Sn<sub>2</sub>CaF<sub>6</sub> [Cmc2<sub>1</sub>, #36] / r²SCAN+rVV10 / ΔH<sub>f</sub>: -3.0 eV atom⁻¹
GaSn2I5 [I4/mcm] / r²SCAN+rVV10, averaged at 300 K / average hole effective mass: 1.37 m0
scheelite VSmO<sub>4</sub> / DFT-PBEsol / ΔH<sub>f</sub>: -3.0 eV atom⁻¹
LiAlS<sub>2</sub>O<sub>8</sub> [C2/m, #12], window: 50 130 / DFT-r2SCAN / wavenumber of the most intense infrared band in the 50–130 cm⁻¹ region: 110 cm^-1 / maximum IR mode intensity (50–130 cm⁻¹): 340 km/mol per formula unit / ΣI_IR/V (50–130 cm⁻¹): 4.31 km/mol per Å³ / relative contribution of the most intense infrared peak in the range 50–130 cm⁻¹ to the total intensity of the whole spectrum: 4 % / maximum zone-center phonon frequency without the nonanalytic correction: 1327 cm^-1